Q: What does HSE06-D3(BJ)//r2SCAN+rVV10 give for the reaction Ru(chd)(CO)3 → Ru(chd)(CO)2* + CO (Ru(chd)(CO)3 = tricarbonyl(1,3-cyclohexadiene)ruthenium) at a full inhibitor layer of (dimethylamino)trimethylsilane (bound by SiMe3(NMe2) + H* → SiC3H9* + C2H7N; 0.7 per nm²) on methylated amorphous SiO2 (a model of SiOCH), with 2.8 Si-CH3 and 1.4 OH per nm² (1.45 nm² cell) (remark: not checked against measurements; a product has no bond to the surface, and might desorb; one patch of a glass that a learned potential made; the slab may have a lower form)?
A: The reaction energy (from the separated reactants to the adsorbed products) is 1.00 eV and the reaction energy (from the separated reactants to the separated products) is 1.22 eV.

Q: What does DFT-PBEsol give for the band of the Si-C stretch of CH3 bonded to Si (mixed with the wag of SiH2 bonded to C and Si; one mode per cell) at the reacting site after the step SiH3CH3(g) → SiH2CH3* + H* (at two bonded surface atoms (bare Si and bare Si)) on Si(110) with adsorbed H covering the rest of the surface (1.3 nm² cell) (remark: the product may have lower forms)?
A: The mean length of the stretching bonds is 1.879 Å.